DFT results

| compound | space group | functional | result | experimental value |
|---|---|---|---|---|
| fluorite-type SiO₂ | - | r²SCAN | calculated band gap Eg 2.68 eV | SiO2 (amorphous, fused silica): band gap 9.0 eV (298 K) |
| CsYCrO₄ (cesium yttrium chromium oxide) | Pbcm | PBE+U | magnetic moment per atom 0.00 Bohr magnetons per atom | - |